Computed values

W2MoSi2 [P4/mbm] | HSE06 | min. optical phonon freq. at Γ (imag. as negative): 69.58 cm-1
V3NbRu2 [P4/mmm] | PBEsol | min. optical phonon freq. at Γ (imag. as negative): 80.58 cm-1
rock-salt YN [Fm-3m], +1.6% biaxial strain in the (110) plane, other dimensions held | LDA | min. optical phonon freq. at Γ (imag. as negative): 143.8 cm-1
TiTaNbCo [F-43m] | HSE06 (remark: doubtful: a missing or small moment may come from starting with too little spin, or none) | min. optical phonon freq. at Γ (imag. as negative): 171.1 cm-1
GaBPAs [R3m], (0001) biaxial strain, ε = +2.4% | HSE06 | min. optical phonon freq. at Γ (imag. as negative): 106.3 cm-1
ZrMnGaC [P-6m2] | MACE-MPA-0 (machine-learned potential) | min. optical phonon freq. at Γ (imag. as negative): 74.12 cm-1
CsKCa₂Bi₂ [P4mm] | PBEsol | min. optical phonon freq. at Γ (imag. as negative): 43.85 cm-1 | strong-absorption onset (α = 10 μm⁻¹): 1.843 eV | R(589 nm): 37.12 % | refractive index n (λ = 589 nm): 3.903 | Im(ñ) at 589 nm: 0.890 | refractive index n (λ = 193 nm): 0.850
TiNb₃Co₂Si₄ [C2] | PET-OMat-S (machine-learned potential) | min. optical phonon freq. at Γ (imag. as negative): -52.05 cm-1
Sc₄SbTe₃ [Pmm2] | MACE-MPA-0 (machine-learned potential) | min. optical phonon freq. at Γ (imag. as negative): 42.14 cm-1
Zr₃Fe₂Cu [Cmmm] | PET-OMat-S (machine-learned potential) | min. optical phonon freq. at Γ (imag. as negative): 54.10 cm-1
Ta₂CoMo₆ [C2/m] | PET-OMat-S (machine-learned potential) | min. optical phonon freq. at Γ (imag. as negative): 118.8 cm-1
SiBi₄Te₇ [P-3m1] | GFN1-xTB (tight binding) | min. optical phonon freq. at Γ (imag. as negative): -190.8 cm-1
Ba₂PbTiO₆ [Fm-3m], (001) biaxial strain, ε = +1% | PBEsol | min. optical phonon freq. at Γ (imag. as negative): -46.87 cm-1 | direction-averaged optical dielectric constant: 6.168 | static refractive index n(0) averaged over directions: 2.484
Ir2Pb [Pnma] | PBEsol | min. optical phonon freq. at Γ (imag. as negative): 50.25 cm-1
CaPbCl₄ [C2/m] | rev-vdW-DF2 | min. optical phonon freq. at Γ (imag. as negative): 34.01 cm-1
Ru₁₃Sn₃ [Pm-3m] | PET-OMat-S (machine-learned potential) | min. optical phonon freq. at Γ (imag. as negative): -160.7 cm-1